DFT results

LAK on r2SCAN geometries predicts that an O atom (bonded to 2 Ga and 2 Zn; 3.57 Å from the defect) at interstitial H (charge +1; as a hydroxyl; nearest metals Zn at 2.7 Å, Zn at 2.7 Å, Zn at 2.7 Å, Zn at 3.5 Å and In at 3.8 Å) in a-InGaZnO4 at a low density of 5.24 g/cm³ (remark: such values missed their lab check; a learned potential made the glass) has a quadrupole coupling C_Q of ¹⁷O of -3.06 MHz.